Calculated properties

Formula	Space group	Functional	Energy above the hull (EAH) [meV per atom]	Cohesive energy [eV per atom]	Density [g/cm^3]	Formation energy per atom including spin-orbit coupling [eV per atom]
CaHf(PO4)2	C2/m	r²SCAN	35	6.21	4.33	-3.049